PBE0-D3(BJ)//ωB97X-D3(BJ) predicts that dissociative electron attachment to gas-phase InF2Br yielding F⁻ and InFBr (remark: not checked against measurements) has a thermochemical reaction threshold ΔE(0 K) of 1.02 eV.
r²SCAN predicts that an O atom (bonded to 1 In, 1 Ga and 1 Zn; 2.95 Å from the defect) (the lower in shift of 2 such) at an O vacancy holding one H (charge +1; as H on metal; the missing O was bonded to 2 In, 1 Ga and 1 Zn; nearest metals Ga at 1.7 Å, In at 2.1 Å, In at 2.6 Å, Zn at 2.6 Å and Ga at 3.7 Å) in amorphous oxide with a metal composition of In:Ga:Zn = 1:3:2 (remark: not checked against measurements; a learned potential made the glass; without the cell's charged background, about 0.2 eV higher per unit of positive charge; with the core hole its sign may differ) has an initial-state chemical shift of the O 1s binding energy from its mean in the defect-free film of 0.09 eV and an O 1s binding energy shift in the initial-state approximation, relative to the same atom without the defect of 0.14 eV.
B2GP-PLYP-D3(BJ)//ωB97X-D3(BJ) predicts that the gas-phase dissociative electron attachment e⁻ + PO2F → POF⁻ + O (remark: not checked against measurements) has a thermochemical reaction threshold ΔE(0 K) of 3.90 eV.
rev-vdW-DF2 gives the reaction Mo(CH2CHCH2)4(g) + (CH3)3CNH2(g) → Mo(s) + 14/3 CH3CHCH2(g) + CH3CN(g) (remark: this method missed its lab check, putting depositions too far uphill) an electronic reaction energy ΔE_r of 0.59 eV, a thermodynamic driving force as ΔG of reaction at 200 °C, each gas at 1 bar of -3.23 eV, a thermodynamic driving force as ΔG of reaction at 300 °C, each gas at 1 bar of -3.96 eV and a thermodynamic driving force as ΔG of reaction at 400 °C, each gas at 1 bar of -4.68 eV.
r2SCAN+rVV10 gives the reaction SiH2Cl* + H* → SiH2* + HCl(g) (elimination from an adsorbed fragment; the group's Cl leaves with the other site's H) at the two atoms of one dimer (Ge-SiH2Cl and Ge-H) on otherwise H-saturated Si(001)(2×1) (cell cross-section 2.36 nm² parallel to the surface) (remark: the path's product lies well above the lowest) a ΔZPE of reaction (to separated products) of -0.08 eV.
rev-vdW-DF2 predicts that the reaction Ni(Me-amd)* → Ni* + Me-amd* on Al/Ni-terminated NiAl(110) precovered with 5.3 Al(CH3) per nm² (0.94 nm² cell, Me-amd: N,N'-dimethylacetamidinate) (remark: this method missed its lab check on clean surfaces' barriers; an adsorbed state may be short-lived; the saddle has no imaginary mode on a rigid slab) has an E_a from the adsorbed reactant of 0.46 eV and a reverse reaction barrier with respect to separately adsorbed products of 1.04 eV.
r2SCAN-D4//ωB97X-D3(BJ) gives the I⁻ + PtI2⁺ ion-pair channel of gas-phase PtI3 under electron impact (remark: not checked against measurements) a thermochemical reaction threshold ΔE(0 K) of 7.74 eV.
r2SCAN-D4//ωB97X-D3(BJ) gives gaseous As(vinyl) (name: vinylarsenic) (remark: not checked against measurements) a vertical ionization potential of 8.44 eV, an IE_ad of 8.39 eV, an electron affinity (vertical) of 0.99 eV, an adiabatic electron affinity E_ea of 1.08 eV and an anion vertical electron detachment energy (VEDE) of 1.08 eV.
r2SCAN+rVV10 predicts that aluminum- and cerium-doped Pca2_1 HfO2 with the two dopants on 6.25% and 3.12% of the cation sites respectively and 1.56% of the O sites vacant for charge compensation (stress-free, one SQS (Hf29Al2CeO63), homogeneous switching, polar layers become spacers and spacers become polar) (remark: not checked against measurements) has an energy of the switched state relative to the initial state, with the dopant sites unchanged of 18.6 meV per formula unit and a half of the polarisation reversal 2P_s along the c-axis of 46.7 μC/cm².
PBE0-D3(BJ)//ωB97X-D3(BJ) predicts that gaseous MoF4 (name: molybdenum tetrafluoride) (remark: the singlet is spin-contaminated, so the true gap is probably about twice this) has a singlet–triplet electronic energy gap (E_S − E_T) of 0.41 eV.
LAK on r2SCAN geometries gives an H atom (of a hydroxyl; nearest O at 0.967 and 2.46 Å; its O has Ga at 1.98 Å (which has 5 O), Zn at 2.04 Å (5 O), Ga at 2.26 Å (5 O)) at interstitial H (charge +1; as a hydroxyl; nearest metals Zn at 2.4 Å, Ga at 2.6 Å, Ga at 2.6 Å, In at 3.1 Å and Zn at 3.2 Å) in low-density amorphous InGaZnO4 (5.53 g/cm³) (remark: such values missed their lab check, which had only other elements; a learned potential made the glass) a NQCC C_Q for ²H of 0.298 MHz and an EFG tensor asymmetry of 0.03.
ωB97M-V//ωB97X-D3(BJ) gives the dissociative ionization channel e⁻ + [GaBr3]2(g) → GaBr3⁺(g) + GaBr3(g) + 2 e⁻ (remark: not checked against measurements) a thermochemical reaction threshold ΔE(0 K) of 11.28 eV.
ωB97M-V/SMD//B3LYP-D4 gives the intermediate in the aqueous cleavage of the Si-Si bond of Si(SiH3)F2-SiH3 (a cluster model of silicon) by water (helped by H3PO4) (3 further explicit waters, etchant at 1 mol/L, associative path; at this point: adduct) a Wiberg bond order (WBO) of the silicon–silicon bond to the leaving group of 0.92, an IAO-derived charge of the silicon center of 1.15 e, an IAO-derived partial atomic charge on the Si being displaced of 0.32 e and a WBI(Si–O, new bond) of 0.66.
HSE06-D3(BJ)//r2SCAN+rVV10 predicts that the reaction MoO2Br2 → MoO2Br* + Br* on OH-terminated amorphous Ta2O5 (4.7 OH nm⁻²) (cell footprint 1.27 nm²) (remark: r2SCAN+rVV10 missed its lab check on barriers; a higher saddle may lie on the way; includes a surface proton's move; one patch of a glass that a learned potential made; other bonds change too; the saddle may be that of another motion; the slab has a lower form) has an activation barrier relative to the adsorbed state of 0.12 eV.
HSE06 predicts that an Ir interstitial in alpha-quartz SiO2 (charge +1, spin 1, about C2 symmetry, nucleus: O with 2 Si at 1.61 Å, 3.45 Å from the atom with the most spin, mean of 2 alike) has a ¹⁷O A-tensor eigenvalue of smallest magnitude of -0.58 MHz, a ¹⁷O principal hyperfine coupling constant (middle by magnitude) of -0.59 MHz, a largest-magnitude principal value of the ¹⁷O hyperfine tensor of -2.21 MHz and a core-polarization contribution to the ¹⁷O isotropic hyperfine coupling constant of 0.23 MHz.
r2SCAN + T-matrix and Boltzmann transport predicts that N on Ge's site in diamond-cubic Ge [Fd-3m] (charge -1, no free-carrier scattering, 1e20 defects/cm³) (remark: this method missed its lab check on dopants that give free carriers; sensitive to a small gap between the defect's levels) has an average inverse relaxation time for phonon-defect scattering at 0.5 THz (mass term only) of 0.0069 ns⁻¹, an average inverse relaxation time for phonon-defect scattering at 1 THz (mass term only) of 0.11 ns⁻¹, an average inverse relaxation time for phonon-defect scattering at 1.5 THz (mass term only) of 0.64 ns⁻¹, an average inverse relaxation time for phonon-defect scattering at 2 THz (mass term only) of 3.8 ns⁻¹, an average inverse relaxation time for phonon-defect scattering at 3 THz (mass term only) of 25 ns⁻¹ and an average inverse relaxation time for phonon-defect scattering at 4 THz (mass term only) of 35 ns⁻¹.
PBE0-D3(BJ)//ωB97X-D3(BJ) gives the gas-phase dissociative ionization e⁻ + SnMe3(CH2tBu) → SnMe2(CH2tBu)⁺ + CH3 + 2 e⁻ (remark: not checked against measurements) a thermochemical reaction threshold ΔE(0 K) of 8.88 eV.
B3LYP-D4/C-PCM gives the third intermediate in the aqueous cleavage of the Si-N bond of Si(OSiH3)2(NH2)-NHSiH3 (a cluster model of silicon oxynitride) by water (helped by H3PO4) (3 further explicit waters, etchant at 1 mol/L, associative path; at this point: adduct) a distance between the central Si and the leaving N of 1.944 Å.
rev-vdW-DF2//r2SCAN+rVV10 predicts that the reaction AsH2C(CH3)3(g) → AsHC(CH3)3* + H* (dissociative adsorption; AsHC(CH3)3 goes to the In atom and H to the P atom) at two bonded surface atoms (bare In and bare P) on bare (110) face of InP (calculated in a cell of 1.47 square nanometers) (remark: not checked against measurements) has a reactant E_ad (negative for exothermic adsorption) of -0.86 eV and an E(product) − E(separated reactants) of -1.03 eV.
r2SCAN+rVV10 gives the etch step (*Si)GeH(OH)2 + HF(g) + H2O(g) → *SiH + GeHF(OH)2(g) + H2O(g) (HF breaking the last Ge-Si back bond, with H2O as the proton's relay) on hydrogen-terminated silicon (111) with one Si-H bond per top-layer atom (computational cell spanning 1.15 nm² in the surface plane) a change in perpendicular dipole moment per cell from the starting surface to the end of the step (positive towards the vacuum, any evolved gas removed) of 0.03 e Å.
r2SCAN+rVV10 predicts that Y-doped wurtzite AlN with Y on 16.7% of cation sites ((0001) film, -1% epitaxial strain, one Al40Y8N48 SQS supercell, single-domain state) (remark: this method missed its lab check) has an out-of-plane d33,f of a substrate-clamped film of 5.13 pm/V.
PBEsol on r2SCAN+rVV10 geometries predicts that Si in place of Ga at the 180° domain wall on (10-10) in wurtzite GaN (the zigzag inversion boundary IDB*, charge +1, one defect per 99 Å² of wall) (remark: not checked against measurements; uncorrected for its images' field, which can attract the wall) has a defect-to-DW binding energy (positive means attraction) of 0.175 eV and a defect energy offset between the two domains, magnitude of 0.000 eV.
r2SCAN+rVV10//rev-vdW-DF2 gives the loss of one I atom from adsorbed Al(CH3)I2 to the Al/Sc-terminated Al3Sc(111) surface, leaving Al(CH3)I* and I* (remark: this method puts whole depositions too far uphill) an energy change of the surface reaction, each species adsorbed on its own of -0.20 eV.
r2SCAN on r2SCAN+rVV10 geometries predicts that one H2 molecule in a-Si:H (10% H, H12Si108 cell) (lowest-energy interstitial site of one cell, centre 2.29 Å from the nearest pristine host atom, shortest nonbonded contact H···H 2.27 Å) (remark: not checked against measurements; a learned potential made the glass) has a gas insertion energy E_ins (w.r.t. the free gas, negative for binding) of 0.09 eV.
r²SCAN predicts that a Si dangling bond (backed by two O and one Si) with added OH near the interface of SiO2 on Si(110) (1.4 Å into the a-SiO2 from interface 1) (remark: one site in one model; this method missed its lab check) has a d(O-H), q = 0 of 0.967 Å, an ω_e of the O-H stretch, charge state 0 of 3717 cm⁻¹, an O-H stretch wavenumber with anharmonic correction, charge 0 of 3530 cm⁻¹, a harmonic O–²H stretching frequency, charge state 0 of 2706 cm⁻¹ and an anharmonic O–D stretching-mode wavenumber (q = 0) of 2606 cm⁻¹.
ωB97M-V//ωB97X-D3(BJ) gives the unimolecular decomposition of the free CoOCl cation to Cl + CoO⁺ (remark: not checked against measurements; the double hybrid and the other functionals disagree; a ground state's spin is unsure) a 0 K dissociation energy of 1.50 eV.
LDA on r2SCAN+rVV10 geometries gives brookite TiO2(001) (Pbca, free-standing slab, 6 cation layers) (indices w.r.t. 9.2×5.4×5.1 Å cell, O swapped for 2 F on both sides, 2× per side per 50 Å²) (remark: not checked against measurements) a surface energy (mean of both faces, relative to the crystal and free HF and H2O at 0 K) of 0.0 J m-2, an E_sub per substitution of 2 F for one O on the pristine slab, using HF and producing H2O (negative when energetically favoured) of -2.093 eV and an absolute electrostatic potential energy difference between the vacuum regions on either side of the slab of 0.22 eV.
LAK + defect scattering theory gives Zr on Ti's site in TiSi2 [Fddd] (with a the shortest axis and c the longest) (remark: not checked against measurements) a Tr(Δρ_0)/(3c) (c → 0) of 0.515 μΩ cm per at.%.
r2SCAN+rVV10//rev-vdW-DF2 predicts that surface decomposition of SiF2I* to SiFI* + F* on the Si termination of NbSi2(10-12) (remark: not checked against measurements) has an energy change of the surface reaction, each species adsorbed on its own of 0.28 eV.
r2SCAN + spin-orbit coupling + Boltzmann transport with a constant mean free path gives LaRu2Si2 [I4/mmm] (cell and coordinates from the r²SCAN meta-GGA) (remark: not checked against measurements) a three-axis average of the transverse orbital MR at a field-mean free path product of 100 T nm of 0.46 %, a three-axis average of the transverse orbital MR at a field-mean free path product of 1000 T nm of 18 %, an orbital contribution to the longitudinal magnetoresistance at Bλ = 100 T nm, averaged over x, y and z of 0.12 % and an orbital contribution to the longitudinal magnetoresistance at Bλ = 1000 T nm, averaged over x, y and z of 3.0 %.
HSE06 ΔSCF on r2SCAN geometries predicts that S at the As position in ZB GaAs (charge +1, atom: Ga with 3 As at 2.44 Å and 1 S at 2.49 Å, 2.5 Å from the defect) (remark: such values missed their lab check, which had only other elements; one k-point can split like atoms by about 0.3 eV) has a Ga 2p core-level shift (CLS) referenced to the ideal bulk crystal of 0.65 eV.
RPBE ΔSCF on r2SCAN+rVV10 geometries predicts that a C atom (bonded to O and Co) of intact adsorbed CoCp(CO)2 on bare TiN(100) surface (adsorption density 0.86 nm⁻²) (remark: not checked against measurements; partly dissociated, with a bond stretched by over 18%) has a shift in carbon 1s binding energy from that of carbon bonded to oxygen and cobalt in dicarbonyl(cyclopentadienyl)cobalt vapour, once the work function of the surface without the adsorbate is added of -4.00 eV.